First-principles data

| Crystal | Symmetry | System | Functional | Remark | Result |
|---|---|---|---|---|---|
| gaseous FeC8H28N2Si4 in the saturated vapor over solid Fe2(C4H14NSi2)4 (C4H14NSi2 has SMILES C[SiH](C)[N-][SiH](C)C) | - | 1 formula unit per primitive cell of the P-1 molecular crystal | r²SCAN-D4//rev-vdW-DF2 | the same calculation in rev-vdW-DF2 missed its lab check on differences between like compounds; melting and decomposition are ignored; this method overstates metal-organics' vapor pressures, on average over tenfold; the crystal's bond lengths may be wrong, to judge by measurements | mole fraction at T(P_vap = 1 Torr) 0.057 |
| NH2/NH-terminated β-Si3N4(0001) with 6.0 NH2 nm⁻² and 6.0 NH nm⁻² | - | N atom (in Cl4H3N2Si2; bonded to H, N and Si; accepting an H bond from N) of the adsorbed product of the step N-Si(SiCl3)Cl2* + N2H4 → N-Si(SiCl3)Cl(NHNH2)* + HCl (earlier: Si2Cl6 binds at N-H and loses Cl as HCl; SiCl3 = trichlorosilyl), 0.67 nm⁻² coverage | PBEsol ΔSCF on r²SCAN+rVV10 geometries | its lab check passed, but had no case like this; the product may have lower forms | N 1s binding energy (referenced to the vacuum level of the adsorbate-free surface, calibrated to one measured line) 403.84 eV; XPS chemical shift of N 1s from the substrate component 3.29 eV |
| amorphous In-Ga-Zn-O (In:Ga:Zn = 10:1:1) | - | O atom (bonded to 4 In at 2.11 to 2.35 Å), pristine, quenched model 6 | r²SCAN with semicore states | such values missed their lab check; a learned potential made the glass | ¹⁷O quadrupole coupling constant (C_Q) 3.34 MHz |
| amorphous InGaZnO4 quenched at 3 K/ps | - | Zn atom (bonded to 4 O; 3.12 Å from the defect) at interstitial H (charge +1; as a hydroxyl; nearest metals Ga at 2.4 Å, Zn at 2.5 Å, In at 2.6 Å, In at 3.1 Å and Zn at 3.1 Å) | HSE06 on r²SCAN geometries | such values missed their lab check; a learned potential made the glass | C_Q(⁶⁷Zn) 26.7 MHz |
| acid dissociation [Ba(C6H5O2)(H2O)8]⁺ ⇌ [Ba(C6H4O2)(H2O)6] + 2 H2O + H⁺ in water | - | ligand, in any protonation state: catecholate | ωB97M-V/C-PCM//B3LYP-D4 with no outer waters and a literature proton hydration energy | the same calculation in ωB97M-V/SMD missed its lab check | pK_a at 25 °C 11.7 |
| hexagonal La2O3 | - | (O(i) + Ge(La)) complex, charge 0, spin 1/2, about C1 symmetry, nucleus: O with 1 Ge at 1.76 Å and 3 La at 2.55 to 3.11 Å, part of the defect, 2.19 Å from the atom with the most spin | r²SCAN on HSE06 geometries | this charge is never the stable one | eQV_zz/h at the ¹⁷O nucleus 6.11 MHz; Voronoi spin population of the atom 0.398 electrons |
| wurtzite GaN | - | (Zn(Ga) + Zn(Ga)) complex, charge 0, spin 1, about Cs symmetry, nucleus: Ga with 4 N at 1.92 to 1.95 Å, 3.7 Å from the atom with the most spin, mean of 2 alike | DD-PBE0 on HSE06 geometries | probably depends on the cell's size | CQ(⁶⁹Ga) -5.92 MHz; Voronoi spin population of the atom -0.002 electrons |
| rhombohedral LaAlO3 | R-3c | point defect Fe(Al), minimum-energy configuration at every charge state | HSE | rough, as the host's stress is far from linear; the spin is unsure; not checked against measurements | rate of change with pressure of ET − EV for the (+1/0) level 42 meV/GPa; pressure coefficient of the (+1/0) transition level relative to the conduction band, as depth below the CBM -51 meV/GPa |
| monoclinic ZrO2 | P21/c | La on Zr's site next to Sc on Zr's site, charge -1, spin 1/2, about C1 symmetry, nucleus: Zr with 7 O at 2.03 to 2.35 Å, 3.84 Å from the atom with the most spin | HSE | this charge is never the stable one; the isotropic part is numerically unsure by about 3 MHz; the isotropic part lacks core polarization | ⁹¹Zr Fermi contact term A_iso -2.17 MHz |
| InGaZnO4:Hf (R3m) at a doping concentration of 4.9×10²⁰ cm⁻³ (4% of Zn replaced) | - | fixed cell of the undoped crystal (r2SCAN), separate Ga and Zn layers, periodic neutral dopants, 3m site | r²SCAN | not checked against measurements | average first-shell distance around hafnium 1.972 Å; shortest bond length around Hf 1.971 Å; longest bond length around Hf 1.973 Å; deviation of the hafnium position from the ideal site 0.05 Å; mean bond distance between the atom to be replaced and its first neighbours in the perfect host crystal 1.987 Å |
| bilayer of α-In2Se3-type In2S3 (fourfold side down) on α-In2Se3-type In2S3 (fourfold side up) in AcBbA AbBcA stacking | - | under a normal load of 2 GPa, stacking sequence read from the bottom, uppercase = anion | DFT-LDA | not checked against measurements; a layer's own planes slip at some shifts, so it may keep its form only by symmetry | energy (enthalpy) relative to AcBbA BcCaB stacking 202.01 meV per unit cell; spacing of the atomic planes bounding the van der Waals gap 3.339 Å |
| gas-phase reaction [ZnMe(OAc)]2 → 2 ZnMe(OAc) | - | - | ωB97M-V//PBE0-D3(BJ) | not checked against measurements | reaction free energy at 500 K and 1 bar 0.0 kJ mol⁻¹; reaction free energy at 700 K and 1 bar -36 kJ mol⁻¹ |
| ZrO2 on Al2O3 (both amorphous) | - | O atom (bonded to 3 Zr at 2.01 to 2.17 Å; 2.4 Å from the defect's centre; 1.5 Å into the amorphous ZrO2 from the interface) at an O vacancy (charge -1; spin moment 1 μB; 0.1 Å into the amorphous Al2O3 from the interface) in a stack | r²SCAN ΔSCF on HSE06 geometries | atoms' shifts narrowly missed their lab check; one small model of the interface; the mean of any spin-split line | O 1s XPS peak shift toward higher binding energy from the average position inside the amorphous ZrO2 before the defect is introduced -0.58 eV |
| gaseous RuCl2(CO)3 | - | name: tricarbonyldichlororuthenium | binary-encounter-Bethe (BEB) theory on G0W0 levels//ωB97X-D3(BJ) | not checked against measurements | Maxwell-averaged electron ionisation rate coefficient ⟨σv⟩ at Te = 2 eV 5.4e-16 m³/s; Maxwell-averaged electron ionisation rate coefficient ⟨σv⟩ at Te = 3 eV 4.3e-15 m³/s; Maxwell-averaged electron ionisation rate coefficient ⟨σv⟩ at Te = 5 eV 2.8e-14 m³/s; Maxwell-averaged electron ionisation rate coefficient ⟨σv⟩ at Te = 10 eV 1.4e-13 m³/s |
| Ni3Al | Pm-3m | point defect I(i), lowest-energy site, I referenced to HI with H2 as by-product | PBEsol on rescaled r²SCAN geometries | not checked against measurements; run without spin, though r2SCAN would give the crystal moments; the lowest interstitial has a host atom off its site, which may take a high barrier to reach; in the undisturbed crystal it would dissolve less, bind to vacancies much more strongly and perhaps move faster; the small cell strains the interstitial, raising its energy | energy of solution ΔE_sol (ZPE not included) 5.87 eV; solution energy E_sol with r²SCAN ZPE 5.89 eV |
| an isolated pair of neutral Hf and Hg atoms | - | lowest electronic state found, relative to the separate atoms | scalar-relativistic PBE0 | not checked against measurements; lacks spin-orbit coupling, which matters here | interatomic potential at 1.1 Å 198.0 eV; interatomic potential at 1.2 Å 127.3 eV; interatomic potential at 1.3 Å 83.26 eV; interatomic potential at 1.4 Å 55.18 eV; interatomic potential at 1.5 Å 36.98 eV; interatomic potential at 1.6 Å 25.00 eV |